SnPtS4 [C2/m, No. 12] by PBE+D3(BJ) => electron band mass 0.40 m0
ordered Sc0.5In0.5N(10-10) surface [R-3m, No. 166], 4.7 Å thin film by SCAN (remark: doubtful: it includes the strain energy of another functional's geometry) => surface energy 2.72 J/m2
LaPd2Zn [P6_3/mmc, No. 194] by PBEsol => elastic constant C33 124.7 GPa, elastic constant C44 30.78 GPa, Hill-averaged Poisson ratio 0.349, aggregate compressional wave velocity V_P 3.974 km s⁻¹, transverse sound velocity v_t of the polycrystalline aggregate 1.914 km s⁻¹, Debye temperature derived from elastic moduli 237.2 K
BiSb3SeTe5 [Cm] by HSE06@PBE => calculated occupied-unoccupied gap 0.033 eV